Simulation summary

## amorphous Ga-Zn-O with Ga:Zn = 1:2, Ga atom (bonded to 4 O; 3.85 Å from the defect) at an O vacancy (charge 0; the missing O was bonded to 1 Ga and 2 Zn; nearest metals Zn at 1.4 Å, Ga at 1.5 Å, Zn at 2.2 Å, Ga at 3.2 Å and Ga at 3.5 Å)
DFT-r2SCAN results
remark: not checked against measurements; a learned potential made the glass; with the core hole its sign may differ
Ga 1s XPS binding energy shift (initial-state approximation) referenced to the mean of all Ga sites in the defect-free film: 0.18 eV
initial-state gallium 1s core-electron binding energy minus that of the same atom without the defect: -0.01 eV

## CpH adsorbed on Al/Ni-terminated NiAl(110) precovered with 6.4 Al(CH3) per nm², A = 0.94 nm²
r²SCAN+rVV10//rev-vdW-DF2 results
remark: the same calculation in rev-vdW-DF2 missed its lab check on clean surfaces; it binds differently on the clean surface
shift in adsorption energy vs. the clean surface (positive if weaker): 0.65 eV

## ScAl7N8 (space group Cm), Ta-for-Al substitution (Ta_Al), atomically ordered alloy, substitution at the 2a Wyckoff site, 4 neighbouring N atoms, average site–N distance 1.91 Å
DFT-r2SCAN results
remark: this charge state isn't settled
minimum Ta–N interatomic distance in charge state 0: 2.01 Å
tantalum displacement from the lattice site in the 0 charge state: 0.27 Å
minimum Ta–N interatomic distance in charge state -1: 1.95 Å
tantalum displacement from the lattice site in the -1 charge state: 0.25 Å

## low-density amorphous structure of InGaZnO4 at 5.24 grams per cubic centimetre, In atom (neighbours O at 2.08, 2.12, 2.12, 2.16 and 2.28 Å; nearest metal In at 3.15 Å; 4.24 Å from the defect) at an O vacancy (charge +1; the missing O was bonded to 2 Ga and 1 Zn; nearest metals Ga at 1.8 Å, Ga at 1.8 Å, Zn at 2.2 Å, Ga at 3.2 Å and In at 3.4 Å)
HSE06 on r²SCAN geometries results
remark: a learned potential made the glass; this form is never the stable one in HSE06
s-projected atomic spin population (PAW sphere): 0.003 electrons
p component of the local spin magnetization in the PAW sphere: 0.003 electrons
local d spin magnetization in the PAW sphere: 0.001 electrons

## SiC (space group P63mc), one Pb atom replacing one Si atom at the (0001)-plane stacking fault SF(4,1), 4H, Zhdanov symbol read toward the Si-face, q = 0, referenced to its hexagonal site in bulk
r²SCAN (VASP) results
remark: not checked against measurements
E_site at d = 0.3 Å from the fault center (cation-face side, cubic layer): 0.054 eV
relative energy of the site in a cubic-stacked layer 2.2 Å from the fault centre towards the anion-terminated face: 0.050 eV
site energy ΔE in a hexagonal (h) stacking environment, 2.8 Å from the centre of the planar defect towards the cation-terminated face: 0.001 eV
relative energy of the site in a cubic-stacked layer 4.7 Å from the fault centre towards the anion-terminated face: 0.084 eV
relative energy of the site in a cubic-stacked layer 9.8 Å from the fault centre towards the anion-terminated face: 0.094 eV

## Mg and Ti co-doped wurtzite AlN (8.33% and 8.33% of cation sites, respectively), zero stress, single Al40Mg4Ti4N48 SQS, homogeneous polarization switching via the nonpolar h-BN-like phase
DFT-PBEsol results
remark: the same calculation in r2SCAN+rVV10 missed its lab check; real films switch at far lower fields
Ec,int from the path's maximum slope, forward direction: 18.3 MV/cm
intrinsic coercive field from max. dE/dP along the path, backward switching: 17.2 MV/cm

## surface reaction SiH2F2_ads → SiH2F_ads + F_ads on single-crystal W(110)
optB88-vdW//rev-vdW-DF2 results
remark: the same calculation in rev-vdW-DF2 missed its lab check; it probably has a faster way to split
barrier height from the adsorbed reactant to the transition state: 0.45 eV
transition-state level on the energy profile, with the gas-phase reactant as zero: -1.68 eV

## the gas-phase ion-pair formation e⁻ + Ru(CO)3(N2) → Ru(CO)2(N2)⁻ + CO⁺ + e⁻
CCSD(T)//ωB97X-D3(BJ) results
remark: not checked against measurements; some of this molecule's thresholds have a large triples correction
thermochemical onset at 0 K: 14.13 eV

## gaseous Fe(iPr-amd), name: (N,N'-diisopropylacetamidinato)iron
B2GP-PLYP-D3(BJ)//ωB97X-D3(BJ) results
remark: not checked against measurements; a ground state's spin is unsure; an electronic state is unsure
VEA: 0.00 eV

## the gas-phase dissociative electron attachment e⁻ + HfCp2H2 → HfCpH2 + Cp⁻
PBE0-D3(BJ)//ωB97X-D3(BJ) results
remark: not checked against measurements
thermochemical onset at 0 K: 3.08 eV

## alpha-Al2O3, Hf-for-Al substitution (Hf_Al), total magnetization (μB): 0 for q = -1, 1 for q = -2
DD-r²SCAN results
generalized coordinate change ΔQ, charge states -1/-2: 2.37 amu^½ Å
peak atomic displacement for the -1/-2 charge-state pair: 0.21 Å

## Si3N4 (space group P63/m), β-Si3N4-type phase, (11-20)[0001] slip system, shear with all other strains free to relax
DFT-r2SCAN results
remark: on a coarse k-mesh that may miss the band edges
band gap at the r2SCAN maximum stress: 3.68 eV

## amorphous SiBCN network in which 8% of the atoms are hydrogen (simulation cell Si28B24N54C8H10), one H2O molecule, one cell's bottleneck, ring composition 4 Si, 5 B, 9 N, center 1.78 Å from the nearest unperturbed host atom, shortest guest–host distance 1.86 Å (O–H)
transition-state theory on r²SCAN+rVV10 results
remark: not checked against measurements; the glass is a bond-switching model; may hold only below about 10^-3 Pa; for the intact gas, which may also react with the glass; a lower path may be missing; uncertain by an order of magnitude or more; a real film may be far more permeable
log_10 of the 25 °C dilute-gas permeability through that cell, expressed in mol s⁻¹ m⁻¹ Pa⁻¹: -13.3

## Ir2Al9 (space group P21/c)
rev-vdW-DF2 results
highest phonon wavenumber, LO-TO splitting not included: 447 1/cm
zero-point energy: 0.041 eV/atom
lattice vibrational entropy at T = 298 K per mol of formula units: 300.1 J/(mol K)

## ZrO2 in non-crystalline form, one N2 molecule, at the bottleneck of one simulation cell, within a ring of 5 Zr and 5 O, centered 1.2 Å from the nearest atom of the unperturbed glass, shortest contact N···O 2.25 Å
rev-vdW-DF2 on r²SCAN+rVV10 geometries results
remark: not checked against measurements; a learned potential made the glass; bonds of the glass change; for the intact gas, which may also react with the glass; a lower path may be missing
percolation barrier for permeation through the glass, measured from the free gas: 4.71 eV
activation energy for diffusion, from the most stable site to the top of the easiest path through the glass: 3.54 eV

## monoclinic HfO2 (space group P21/c), interstitial O next to interstitial O, charge +1, spin 1/2, about C1 symmetry, nucleus: O with 3 Hf at 2.07 to 2.13 Å and 1 O at 2.20 Å, 2.2 Å from the atom with the most spin
r²SCAN on HSE06 geometries results
¹⁷O NQCC: -1.88 MHz
Voronoi spin population of the atom: 0.189 electrons

## SiH4 adsorbed on TiN(111) terminated by a complete F layer on the sites of the next N layer, associative (non-dissociative) adsorption at 1.08 nm⁻²
r²SCAN+rVV10 results
remark: not checked against measurements; an idealized termination
adsorption energy, defined as E(adsorbate/surface) − E(surface) − E(free adsorbate): -0.19 eV

## methyl-terminated OSG (SiCOH) with Me/Si ≈ 0.67 (Si27C18O45H54 cell), reaction Si-CH3 + NH3 → Si-NH2 + CH4 of one molecule with one Si-CH3 bond, scission of one 1.83 Å bond chosen for its low-lying transition state, with 3 O and 1 C around the attacked silicon and 3 H and 1 Si around the leaving carbon, whose other bonds lie 110°, 110° and 112° from it
r²SCAN on r²SCAN+rVV10 geometries results
remark: barely checked against measurements; the glass is a bond-switching model; probably about 0.2 eV too low, to judge by coupled cluster on molecules
barrier height ΔE‡ relative to the infinitely separated molecule and glass: 1.98 eV
activation energy relative to the molecule's lowest-energy state next to the bond: 1.47 eV

## InAs (space group F-43m), 1/6[11-2](111) slip, glide set, 2% biaxial compressive strain in the slip plane
PBEsol on r²SCAN geometries results
remark: not checked against measurements
unstable SFE with out-of-plane relaxation only: 1098 mJ/m²
generalised stacking fault energy at complete slip, with relaxation restricted to the normal direction: 30.4 mJ/m²

## gas-phase silylation Rh(acac)(cod) + Si2H6 → Rh(SiH3)(cod) + SiH3OC(CH3)(CHC(CH3)(O)), acac: acetylacetonate, cod: 1,5-cyclooctadiene
PBE0-D3(BJ)//ωB97X-D3(BJ) results
remark: not checked against measurements; a far lower saddle may exist
enthalpy of the singlet transition state for step 2 of 2 relative to the separated reactants at 298 K: 41.4 kJ mol⁻¹

## W at the Σ3 CSL twist boundary on the (110) plane of bcc Mo, solute in place of Mo, solute density per area 2.37 nm⁻²
DFT-r2SCAN results
remark: the solute's site lies off the boundary plane
minimum W-Mo distance: 2.71 Å
tungsten solute charge by Bader partitioning: -0.14 e
segregation-induced normal expansion of the grain boundary, relative to the undecorated boundary: 0.00 Å

## an isolated pair of neutral In and Ta atoms, lowest electronic state found, classical scattering by the repulsive part of the potential, by centre-of-mass energy
scalar-relativistic PBE0 results
remark: not checked against measurements
MTCS at 100 eV: 5.46 Å²
MTCS at 300 eV: 3.50 Å²
MTCS at 1000 eV: 2.02 Å²
MTCS at 3000 eV: 1.14 Å²

## gaseous Mo(C11H19N2)2(NtBu)2 (C11H19N2 has SMILES CC(C)(C)c1cc(C(C)(C)C)[n-]n1), from the crystal with space group P21/c, 4 formula units per primitive cell
rev-vdW-DF2 results
μ: 1.37 D
mean Mo-N bond length: 2.048 Å

## sodium interstitial in amorphous InGaZnO4, EF at midgap
HSE06 on r²SCAN geometries results
remark: not checked against measurements; a learned potential made the glass
most stable charge state: 1 e